DFT results

At the r²SCAN level, Ag2PSe4 in Cmcm shows a single-crystal elastic constant C44 of 9.0 GPa, a single-crystal elastic constant C55 of 6.5 GPa and a single-crystal elastic constant C66 of 9.4 GPa. According to r²SCAN, Pd8ZnSb2 in Immm has a single-crystal elastic constant C11 of 209 GPa, a single-crystal elastic constant C12 of 126 GPa, a single-crystal elastic constant C13 of 143 GPa, a single-crystal elastic constant C22 of 196 GPa, a single-crystal elastic constant C23 of 125 GPa and a single-crystal elastic constant C33 of 179 GPa. At the r²SCAN level, TiAu6In in C2/m shows a single-crystal elastic constant C11 of 199 GPa, a single-crystal elastic constant C12 of 130 GPa, a single-crystal elastic constant C13 of 116 GPa, a single-crystal elastic constant C22 of 168 GPa, a single-crystal elastic constant C23 of 132 GPa and a single-crystal elastic constant C33 of 153 GPa. At the r²SCAN level, Sr3Tc2O7 in I4/mmm shows a single-crystal elastic constant C11 of 308 GPa, a single-crystal elastic constant C12 of 80.7 GPa, a single-crystal elastic constant C13 of 87.6 GPa, a single-crystal elastic constant C33 of 282 GPa, a single-crystal elastic constant C44 of 70.2 GPa and a single-crystal elastic constant C66 of 68.1 GPa. At the r2SCAN+rVV10 level, Mg3Si4O10(OH)2 in P-1 shows a single-crystal elastic constant C44 of 25.1 GPa, a single-crystal elastic constant C55 of 10.8 GPa, a single-crystal elastic constant C66 of 88.3 GPa, a single-crystal elastic constant C14 of -4.3 GPa, a single-crystal elastic constant C15 of 3.0 GPa and a single-crystal elastic constant C16 of 1.0 GPa. At the r²SCAN level, SrPdZn3 in Cmcm shows a single-crystal elastic constant C44 of 24.2 GPa, a single-crystal elastic constant C55 of 31.9 GPa and a single-crystal elastic constant C66 of 25.0 GPa. At the r²SCAN level, Tb3WO6(BO3) in P63 shows a single-crystal elastic constant C11 of 234 GPa, a single-crystal elastic constant C12 of 95.1 GPa, a single-crystal elastic constant C13 of 89.6 GPa, a single-crystal elastic constant C33 of 249 GPa and a single-crystal elastic constant C44 of 60.3 GPa. According to r²SCAN, MgSi in Cmcm has a single-crystal elastic constant C44 of 3.6 GPa, a single-crystal elastic constant C55 of 26.9 GPa and a single-crystal elastic constant C66 of 20.1 GPa. According to r²SCAN, Sc4As3Te in Cmmm has a single-crystal elastic constant C44 of 45.7 GPa, a single-crystal elastic constant C55 of 81.2 GPa and a single-crystal elastic constant C66 of 45.5 GPa. At the r2SCAN+U level, MgCr2O2(PO4)2 in P-1 shows a single-crystal elastic constant C44 of 108 GPa, a single-crystal elastic constant C55 of 105 GPa, a single-crystal elastic constant C66 of 59.2 GPa, a single-crystal elastic constant C14 of 3.2 GPa, a single-crystal elastic constant C15 of 20.2 GPa and a single-crystal elastic constant C16 of 0.0 GPa. At the r²SCAN level, 4BS (Pb5O4(SO4)) shows a single-crystal elastic constant C44 of 16.5 GPa, a single-crystal elastic constant C55 of 17.0 GPa, a single-crystal elastic constant C66 of 12.0 GPa, a single-crystal elastic constant C15 of 5.1 GPa, a single-crystal elastic constant C25 of 1.5 GPa and a single-crystal elastic constant C35 of 3.8 GPa. According to r²SCAN, Mn3RhSe6 in R3 has a single-crystal elastic constant C11 of 118 GPa, a single-crystal elastic constant C12 of 56.5 GPa, a single-crystal elastic constant C13 of 59.5 GPa, a single-crystal elastic constant C33 of 102 GPa, a single-crystal elastic constant C44 of 30.1 GPa and a single-crystal elastic constant C14 of -0.8 GPa. According to r²SCAN, CaIrCuSi2 in I-4m2 has a single-crystal elastic constant C11 of 210 GPa, a single-crystal elastic constant C12 of 70.8 GPa, a single-crystal elastic constant C13 of 90.1 GPa, a single-crystal elastic constant C33 of 203 GPa, a single-crystal elastic constant C44 of 74.2 GPa and a single-crystal elastic constant C66 of 34.0 GPa. According to r²SCAN, La2Y2Ag in I4/mmm has a single-crystal elastic constant C11 of 74.8 GPa, a single-crystal elastic constant C12 of 13.7 GPa, a single-crystal elastic constant C13 of 30.4 GPa, a single-crystal elastic constant C33 of 59.9 GPa, a single-crystal elastic constant C44 of 32.1 GPa and a single-crystal elastic constant C66 of 18.5 GPa. At the r2SCAN+rVV10 level, C3H4N3ORbS3 in P-1 shows a single-crystal elastic constant C45 of -3.9 GPa, a single-crystal elastic constant C46 of 0.0 GPa and a single-crystal elastic constant C56 of 1.5 GPa. According to r²SCAN, MnFeSi2 in P4/mmm has a single-crystal elastic constant C11 of 401 GPa, a single-crystal elastic constant C12 of 191 GPa, a single-crystal elastic constant C13 of 162 GPa, a single-crystal elastic constant C33 of 426 GPa, a single-crystal elastic constant C44 of 119 GPa and a single-crystal elastic constant C66 of 116 GPa. According to r²SCAN, tetragonal Gd2Mo3O12 has a single-crystal elastic constant C11 of 110 GPa, a single-crystal elastic constant C12 of 43.2 GPa, a single-crystal elastic constant C13 of 37.6 GPa, a single-crystal elastic constant C33 of 105 GPa, a single-crystal elastic constant C44 of 27.0 GPa and a single-crystal elastic constant C66 of 31.7 GPa. At the r²SCAN level, Ti3Ir2Zn2 in Cmmm shows a single-crystal elastic constant C11 of 265 GPa, a single-crystal elastic constant C12 of 132 GPa, a single-crystal elastic constant C13 of 142 GPa, a single-crystal elastic constant C22 of 298 GPa, a single-crystal elastic constant C23 of 71.6 GPa and a single-crystal elastic constant C33 of 280 GPa. At the r²SCAN level, LaMg2Au4Zn in R-3m shows a single-crystal elastic constant C11 of 138 GPa, a single-crystal elastic constant C12 of 62.8 GPa, a single-crystal elastic constant C13 of 68.6 GPa, a single-crystal elastic constant C33 of 107 GPa, a single-crystal elastic constant C44 of 19.1 GPa and a single-crystal elastic constant C14 of -11.8 GPa. At the r²SCAN level, Ag2PS3 in P212121 shows a single-crystal elastic constant C44 of 15.7 GPa, a single-crystal elastic constant C55 of 10.1 GPa and a single-crystal elastic constant C66 of 14.2 GPa. At the r²SCAN level, CsKNa2Li12Si4O16 in I4/m shows a single-crystal elastic constant C11 of 117 GPa, a single-crystal elastic constant C12 of 40.8 GPa, a single-crystal elastic constant C13 of 50.5 GPa, a single-crystal elastic constant C33 of 142 GPa, a single-crystal elastic constant C44 of 46.2 GPa and a single-crystal elastic constant C66 of 48.1 GPa. At the r²SCAN level, YMg3Ir in P21/m shows a single-crystal elastic constant C46 of 3.8 GPa. At the r²SCAN level, MgCr2HfS6 in R3 shows a single-crystal elastic constant C15 of 0.1 GPa. According to r²SCAN, CaZn2Al5 in Immm has a single-crystal elastic constant C44 of 44.2 GPa, a single-crystal elastic constant C55 of 42.3 GPa and a single-crystal elastic constant C66 of 25.9 GPa. At the r²SCAN level, La3Rh4Ga2Si2 in Immm shows a single-crystal elastic constant C11 of 153 GPa, a single-crystal elastic constant C12 of 99.1 GPa, a single-crystal elastic constant C13 of 75.6 GPa, a single-crystal elastic constant C22 of 163 GPa, a single-crystal elastic constant C23 of 97.8 GPa and a single-crystal elastic constant C33 of 161 GPa. At the r²SCAN level, Na5Zr2F13 in C2/m shows a single-crystal elastic constant C46 of 4.2 GPa. According to r²SCAN, K3Pr(PO4)2 in P21/m has a single-crystal elastic constant C11 of 90.1 GPa, a single-crystal elastic constant C12 of 28.7 GPa, a single-crystal elastic constant C13 of 34.7 GPa, a single-crystal elastic constant C22 of 102 GPa, a single-crystal elastic constant C23 of 34.6 GPa and a single-crystal elastic constant C33 of 139 GPa. At the r²SCAN level, V5Mo2 in C2/m shows a single-crystal elastic constant C11 of 278 GPa, a single-crystal elastic constant C12 of 207 GPa, a single-crystal elastic constant C13 of 157 GPa, a single-crystal elastic constant C22 of 274 GPa, a single-crystal elastic constant C23 of 170 GPa and a single-crystal elastic constant C33 of 311 GPa. According to r²SCAN, La2IrZn3 in Cm has a single-crystal elastic constant C44 of 23.8 GPa, a single-crystal elastic constant C55 of 20.3 GPa, a single-crystal elastic constant C66 of 10.9 GPa, a single-crystal elastic constant C15 of -10.7 GPa, a single-crystal elastic constant C25 of 6.8 GPa and a single-crystal elastic constant C35 of -5.5 GPa. According to r²SCAN, Sc2AgZn3 in Fmmm has a single-crystal elastic constant C11 of 114 GPa, a single-crystal elastic constant C12 of 48.7 GPa, a single-crystal elastic constant C13 of 51.4 GPa, a single-crystal elastic constant C22 of 187 GPa, a single-crystal elastic constant C23 of 59.6 GPa and a single-crystal elastic constant C33 of 185 GPa. According to r2SCAN+U, cubic Ni3B7O13I boracite has a single-crystal elastic constant C11 of 342 GPa, a single-crystal elastic constant C12 of 86.1 GPa and a single-crystal elastic constant C44 of 84.5 GPa. At the r²SCAN level, Hf3CoCu2Al3 in P-62m shows a single-crystal elastic constant C11 of 236 GPa, a single-crystal elastic constant C12 of 94.0 GPa, a single-crystal elastic constant C13 of 116 GPa, a single-crystal elastic constant C33 of 208 GPa and a single-crystal elastic constant C44 of 117 GPa.